DFT results

According to r2SCAN on HSE06 geometries, Si on Hf's site next to Sn on Hf's site in monoclinic HfO2 (space group P21/c) (charge +1, spin 1/2, about C1 symmetry, nucleus: Hf with 7 O at 2.02 to 2.28 Å, 2.15 Å from the atom with the most spin) (remark: the isotropic part lacks core polarization) has an isotropic hyperfine coupling constant of ¹⁷⁷Hf of -12.6 MHz and an axial part (A∥ − A_iso)/2 of the ¹⁷⁷Hf hyperfine tensor of 1.11 MHz.